DFT results

LuPb3 (Pm-3m) (r2SCAN structure) was studied in LAK + Boltzmann transport with a constant mean free path (remark: the same calculation in r2SCAN missed its lab check), where its normal Hall coefficient at 295 K (low field, negative for n-type conduction) equals 2.33 ×10⁻¹⁰ m³/C. YCoGa$_5$ (P4/mmm) (crystal structure from r2SCAN) was studied in PBEsol + Boltzmann transport with a constant mean free path (remark: the same calculation in r2SCAN missed its lab check; the mean Hall coefficient's sign depends on the scattering that is assumed), where its 295 K ordinary Hall coeff. (low field, B along a, − for electrons, + for holes) equals 2.58 ×10⁻¹⁰ m³/C, its low-field ordinary R$_H$ (295 K, H ∥ c) equals -1.85 ×10⁻¹⁰ m³/C and its ordinary R$_H$ at 295 K (low-field limit, directional average, negative if electron-like) equals 1.10 ×10⁻¹⁰ m³/C. Within r²SCAN + Boltzmann transport with a constant mean free path, LiNi2P2 (I4/mmm) (r2SCAN structure) (remark: this method missed its lab check; a component's sign depends on the scattering that is assumed) is found to have a 295 K ordinary Hall coeff. (low field, B along a, − for electrons, + for holes) of -1.96 ×10⁻¹⁰ m³/C, a low-field ordinary R$_H$ (295 K, H ∥ c) of 0.413 ×10⁻¹⁰ m³/C and an ordinary R$_H$ at 295 K (low-field limit, directional average, negative if electron-like) of -1.17 ×10⁻¹⁰ m³/C. Y$_5$S$_7$ (C2/m) (r2SCAN-relaxed structure, b < c < a) was studied in LAK + Boltzmann transport with a constant relaxation time (remark: the same calculation in r2SCAN missed its lab check on Hall coefficients for a constant mean free path; a component's sign depends on the scattering that is assumed; so anisotropic that a polycrystal's value can lie far from the mean), where its ordinary R$_H$ at 295 K (low-field limit, directional average, negative if electron-like) equals -11.8 ×10⁻¹⁰ m³/C. Within r²SCAN + Boltzmann transport with a constant mean free path, Cu$_3$Sn (P6$_3$/mmc) (crystal structure from r2SCAN) (remark: this method missed its lab check) is found to have a 295 K ordinary Hall coeff. (low field, B along a, − for electrons, + for holes) of 1.46 ×10⁻¹⁰ m³/C, a low-field ordinary R$_H$ (295 K, H ∥ c) of 1.91 ×10⁻¹⁰ m³/C and an ordinary R$_H$ at 295 K (low-field limit, directional average, negative if electron-like) of 1.61 ×10⁻¹⁰ m³/C. Within r²SCAN + Boltzmann transport with a constant relaxation time, PdTl$_2$ (I4/mcm) (crystal structure from r2SCAN) (remark: this method missed its lab check on Hall coefficients for a constant mean free path; the mean Hall coefficient's sign depends on the scattering that is assumed) is found to have a 295 K ordinary Hall coeff. (low field, B along a, − for electrons, + for holes) of 0.824 ×10⁻¹⁰ m³/C, a low-field ordinary R$_H$ (295 K, H ∥ c) of -0.834 ×10⁻¹⁰ m³/C and an ordinary R$_H$ at 295 K (low-field limit, directional average, negative if electron-like) of 0.272 ×10⁻¹⁰ m³/C. Within r²SCAN + SOC + Boltzmann transport with a constant mean free path, RbTe2O6 (Fd-3m) (r2SCAN structure) (remark: the same calculation in r2SCAN missed its lab check; its Fermi surface is small, so slight doping could change this greatly; the mean Hall coefficient's sign depends on the scattering that is assumed) is found to have a normal Hall coefficient at 295 K (low field, negative for n-type conduction) of 45.8 ×10⁻¹⁰ m³/C. La$_4$CoCd (F$\bar{4}$3m) (crystal structure from r2SCAN) was studied in r²SCAN + SOC + Boltzmann transport with a constant mean free path (remark: the same calculation in r2SCAN missed its lab check), where its normal Hall coefficient at 295 K (low field, negative for n-type conduction) equals -10.3 ×10⁻¹⁰ m³/C. Within RPBE + Boltzmann transport with electron-phonon scattering, aluminium diboride (P6/mmm) (remark: the same calculation in r2SCAN missed its lab check on Hall coefficients for a constant mean free path) is found to have a 295 K ordinary Hall coeff. (low field, B along a, − for electrons, + for holes) of -1.73 ×10⁻¹⁰ m³/C, a low-field ordinary R$_H$ (295 K, H ∥ c) of -0.008 ×10⁻¹⁰ m³/C, an ordinary R$_H$ at 295 K (low-field limit, directional average, negative if electron-like) of -1.16 ×10⁻¹⁰ m³/C and a phonon-limited Hall mobility at 295 K from direction-averaged transport coefficients of 30 cm²/(V s). inverse perovskite Ba$_3$PbO (crystal structure from r2SCAN) was studied in PBEsol + Boltzmann transport with a constant relaxation time (remark: the same calculation in r2SCAN missed its lab check on Hall coefficients for a constant mean free path; without dispersion, so weakly bound layers or chains may lie too far apart; its Fermi surface is small, so slight doping could change this greatly; it has a gap, or nearly one, in some functional, so may be no metal; the mean Hall coefficient's sign depends on the scattering that is assumed; may not be converged), where its normal Hall coefficient at 295 K (low field, negative for n-type conduction) equals -167 ×10⁻¹⁰ m³/C. Within LAK + Boltzmann transport with a constant relaxation time, LaPt$_2$B (P6$_2$22) (crystal structure from r2SCAN) (remark: the same calculation in r2SCAN missed its lab check on Hall coefficients for a constant mean free path; a component's sign depends on the scattering that is assumed) is found to have a 295 K ordinary Hall coeff. (low field, B along a, − for electrons, + for holes) of -3.44 ×10⁻¹⁰ m³/C, a low-field ordinary R$_H$ (295 K, H ∥ c) of -23.0 ×10⁻¹⁰ m³/C and an ordinary R$_H$ at 295 K (low-field limit, directional average, negative if electron-like) of -9.96 ×10⁻¹⁰ m³/C. YGa$_2$ (P6/mmm) was studied in r²SCAN + Boltzmann transport with electron-phonon scattering (remark: this method missed its lab check on Hall coefficients for a constant mean free path; the lattice has imaginary phonons at 295 K in one or more functionals; the phonons aren't converged), where its 295 K ordinary Hall coeff. (low field, B along a, − for electrons, + for holes) equals 3.26 ×10⁻¹⁰ m³/C, its low-field ordinary R$_H$ (295 K, H ∥ c) equals 4.87 ×10⁻¹⁰ m³/C, its ordinary R$_H$ at 295 K (low-field limit, directional average, negative if electron-like) equals 3.79 ×10⁻¹⁰ m³/C and its phonon-limited Hall mobility at 295 K from direction-averaged transport coefficients equals 14 cm²/(V s). YPt$_2$B (P6$_2$22) (crystal structure from r2SCAN) was studied in r²SCAN + Boltzmann transport with a constant mean free path (remark: this method missed its lab check; the mean Hall coefficient's sign depends on the scattering that is assumed; the bands' parts of the mean Hall coefficient nearly cancel, so unequal scattering could change even its sign), where its 295 K ordinary Hall coeff. (low field, B along a, − for electrons, + for holes) equals 9.33 ×10⁻¹⁰ m³/C, its low-field ordinary R$_H$ (295 K, H ∥ c) equals 1.92 ×10⁻¹⁰ m³/C and its ordinary R$_H$ at 295 K (low-field limit, directional average, negative if electron-like) equals 6.86 ×10⁻¹⁰ m³/C. skutterudite LaPt$_4$Ge$_{12}$ (crystal structure from r2SCAN) was studied in PBEsol + Boltzmann transport with a constant mean free path (remark: the same calculation in r2SCAN missed its lab check), where its normal Hall coefficient at 295 K (low field, negative for n-type conduction) equals 2.19 ×10⁻¹⁰ m³/C. Within r²SCAN + Boltzmann transport with a constant relaxation time, Nb$_2$OsB$_2$ (P4/mnc) (crystal structure from r2SCAN) (remark: this method missed its lab check on Hall coefficients for a constant mean free path) is found to have a 295 K ordinary Hall coeff. (low field, B along a, − for electrons, + for holes) of 4.30 ×10⁻¹⁰ m³/C, a low-field ordinary R$_H$ (295 K, H ∥ c) of -6.83 ×10⁻¹⁰ m³/C and an ordinary R$_H$ at 295 K (low-field limit, directional average, negative if electron-like) of 0.591 ×10⁻¹⁰ m³/C. Within r²SCAN + SOC + Boltzmann transport with a constant mean free path, Li$_2$AuGa (F$\bar{4}$3m) (crystal structure from r2SCAN) (remark: the same calculation in r2SCAN missed its lab check) is found to have a normal Hall coefficient at 295 K (low field, negative for n-type conduction) of 0.564 ×10⁻¹⁰ m³/C. Within PBEsol + Boltzmann transport with a constant relaxation time, KHg (P$\bar{1}$) (r²SCAN geometry, a < b < c setting) (remark: the same calculation in r2SCAN missed its lab check on Hall coefficients for a constant mean free path; a component's sign depends on the scattering that is assumed; so anisotropic that a polycrystal's value can lie far from the mean) is found to have an ordinary R$_H$ at 295 K (low-field limit, directional average, negative if electron-like) of -9.85 ×10⁻¹⁰ m³/C. Within LAK + Boltzmann transport with a constant relaxation time, ThCr2Si2-type BaNi$_2$As$_2$ (crystal structure from r2SCAN) (remark: the same calculation in r2SCAN missed its lab check on Hall coefficients for a constant mean free path; a component's sign depends on the scattering that is assumed; so anisotropic that a polycrystal's value can lie far from the mean) is found to have a 295 K ordinary Hall coeff. (low field, B along a, − for electrons, + for holes) of -0.401 ×10⁻¹⁰ m³/C, a low-field ordinary R$_H$ (295 K, H ∥ c) of -0.471 ×10⁻¹⁰ m³/C and an ordinary R$_H$ at 295 K (low-field limit, directional average, negative if electron-like) of -0.424 ×10⁻¹⁰ m³/C. Au2Ga (Cmc21) (r2SCAN structure, axes a < c < b) was studied in HSE06 + Boltzmann transport with a constant relaxation time (remark: the same calculation in r2SCAN missed its lab check on Hall coefficients for a constant mean free path), where its 295 K ordinary Hall coeff. (low field, B along a, − for electrons, + for holes) equals -6.26 ×10⁻¹⁰ m³/C, its weak-field ordinary Hall coefficient at 295 K with the magnetic field along the b axis equals 1.60 ×10⁻¹⁰ m³/C, its low-field ordinary R$_H$ (295 K, H ∥ c) equals 5.22 ×10⁻¹⁰ m³/C and its ordinary R$_H$ at 295 K (low-field limit, directional average, negative if electron-like) equals 0.190 ×10⁻¹⁰ m³/C. TlMo$_6$S$_8$ (R$\bar{3}$) (crystal structure from r2SCAN) was studied in r²SCAN + Boltzmann transport with a constant relaxation time (remark: this method missed its lab check on Hall coefficients for a constant mean free path), where its 295 K ordinary Hall coeff. (low field, B along a, − for electrons, + for holes) equals -12.2 ×10⁻¹⁰ m³/C, its low-field ordinary R$_H$ (295 K, H ∥ c) equals -7.55 ×10⁻¹⁰ m³/C and its ordinary R$_H$ at 295 K (low-field limit, directional average, negative if electron-like) equals -10.6 ×10⁻¹⁰ m³/C. Within r²SCAN + SOC + Boltzmann transport with a constant relaxation time, ReGe$_2$ (C2/m) (r2SCAN-relaxed structure, b < c < a) (remark: the same calculation in r2SCAN missed its lab check on Hall coefficients for a constant mean free path; a component's sign depends on the scattering that is assumed; so anisotropic that a polycrystal's value can lie far from the mean) is found to have an ordinary R$_H$ at 295 K (low-field limit, directional average, negative if electron-like) of -4.55 ×10⁻¹⁰ m³/C. Within r²SCAN + Boltzmann transport with a constant relaxation time, CaNiH3 (Pm-3m) (r2SCAN structure) (remark: this method missed its lab check on Hall coefficients for a constant mean free path) is found to have a normal Hall coefficient at 295 K (low field, negative for n-type conduction) of 1.61 ×10⁻¹⁰ m³/C. Within r²SCAN + SOC + Boltzmann transport with a constant mean free path, MgNi$_2$Sn (Fm$\bar{3}$m) (crystal structure from r2SCAN) (remark: the same calculation in r2SCAN missed its lab check) is found to have a normal Hall coefficient at 295 K (low field, negative for n-type conduction) of 0.630 ×10⁻¹⁰ m³/C. CrB-type nickel monoboride (relaxed using the r2SCAN functional, a the shortest axis and b the longest) was studied in HSE06 + Boltzmann transport with a constant mean free path (remark: the same calculation in r2SCAN missed its lab check), where its 295 K ordinary Hall coeff. (low field, B along a, − for electrons, + for holes) equals 0.677 ×10⁻¹⁰ m³/C, its weak-field ordinary Hall coefficient at 295 K with the magnetic field along the b axis equals 3.01 ×10⁻¹⁰ m³/C, its low-field ordinary R$_H$ (295 K, H ∥ c) equals 0.112 ×10⁻¹⁰ m³/C and its ordinary R$_H$ at 295 K (low-field limit, directional average, negative if electron-like) equals 1.27 ×10⁻¹⁰ m³/C. Within PBEsol + Boltzmann transport with a constant relaxation time, BaAu$_2$Sb$_2$ (P2$_1$/m) (structure optimized with r2SCAN, axes chosen so that c > a > b) (remark: the same calculation in r2SCAN missed its lab check on Hall coefficients for a constant mean free path; without dispersion, so weakly bound layers or chains may lie too far apart; so anisotropic that a polycrystal's value can lie far from the mean) is found to have an ordinary R$_H$ at 295 K (low-field limit, directional average, negative if electron-like) of 4.00 ×10⁻¹⁰ m³/C. Within LAK + Boltzmann transport with a constant mean free path, inverse perovskite Sc$_3$InN (crystal structure from r2SCAN) (remark: the same calculation in r2SCAN missed its lab check) is found to have a normal Hall coefficient at 295 K (low field, negative for n-type conduction) of -4.06 ×10⁻¹⁰ m³/C. Within r²SCAN + Boltzmann transport with a constant mean free path, SrPb (Cmcm) (r2SCAN structure, axes c < a < b) (remark: this method missed its lab check; a component's sign depends on the scattering that is assumed; so anisotropic that a polycrystal's value can lie far from the mean) is found to have a 295 K ordinary Hall coeff. (low field, B along a, − for electrons, + for holes) of -22.8 ×10⁻¹⁰ m³/C, a weak-field ordinary Hall coefficient at 295 K with the magnetic field along the b axis of 1.04 ×10⁻¹⁰ m³/C, a low-field ordinary R$_H$ (295 K, H ∥ c) of -9.26 ×10⁻¹⁰ m³/C and an ordinary R$_H$ at 295 K (low-field limit, directional average, negative if electron-like) of -10.3 ×10⁻¹⁰ m³/C. Within PBEsol + Boltzmann transport with a constant relaxation time, Ba$_3$Pt$_4$Al$_4$ (Cmcm) (structure optimized with r2SCAN, axes chosen so that c > a > b) (remark: the same calculation in r2SCAN missed its lab check on Hall coefficients for a constant mean free path) is found to have a 295 K ordinary Hall coeff. (low field, B along a, − for electrons, + for holes) of -8.47 ×10⁻¹⁰ m³/C, a weak-field ordinary Hall coefficient at 295 K with the magnetic field along the b axis of -11.1 ×10⁻¹⁰ m³/C, a low-field ordinary R$_H$ (295 K, H ∥ c) of 3.77 ×10⁻¹⁰ m³/C and an ordinary R$_H$ at 295 K (low-field limit, directional average, negative if electron-like) of -5.28 ×10⁻¹⁰ m³/C. Within LAK + Boltzmann transport with a constant relaxation time, Pd13Ga5 (C2/m) (r2SCAN structure, axes b < c < a) (remark: the same calculation in r2SCAN missed its lab check on Hall coefficients for a constant mean free path) is found to have an ordinary R$_H$ at 295 K (low-field limit, directional average, negative if electron-like) of -1.35 ×10⁻¹⁰ m³/C. Re$_2$P (Pnma) (structure optimized with r2SCAN, axes chosen so that c > a > b) was studied in r²SCAN + Boltzmann transport with a constant relaxation time (remark: this method missed its lab check on Hall coefficients for a constant mean free path), where its 295 K ordinary Hall coeff. (low field, B along a, − for electrons, + for holes) equals -2.35 ×10⁻¹⁰ m³/C, its weak-field ordinary Hall coefficient at 295 K with the magnetic field along the b axis equals -2.82 ×10⁻¹⁰ m³/C, its low-field ordinary R$_H$ (295 K, H ∥ c) equals 0.520 ×10⁻¹⁰ m³/C and its ordinary R$_H$ at 295 K (low-field limit, directional average, negative if electron-like) equals -1.55 ×10⁻¹⁰ m³/C. Within HSE06 + Boltzmann transport with a constant mean free path, LuAgPb (P-62m) (r2SCAN structure) (remark: the same calculation in r2SCAN missed its lab check; so anisotropic that a polycrystal's value can lie far from the mean) is found to have a 295 K ordinary Hall coeff. (low field, B along a, − for electrons, + for holes) of -42.7 ×10⁻¹⁰ m³/C, a low-field ordinary R$_H$ (295 K, H ∥ c) of 91.1 ×10⁻¹⁰ m³/C and an ordinary R$_H$ at 295 K (low-field limit, directional average, negative if electron-like) of 1.92 ×10⁻¹⁰ m³/C. L12 Pt$_3$Sn (Pm$\bar{3}$m) (crystal structure from r2SCAN) was studied in LAK + Boltzmann transport with a constant mean free path (remark: the same calculation in r2SCAN missed its lab check; the lattice has imaginary phonons at 295 K in one or more functionals; the mean Hall coefficient's sign depends on the scattering that is assumed), where its normal Hall coefficient at 295 K (low field, negative for n-type conduction) equals 3.10 ×10⁻¹⁰ m³/C.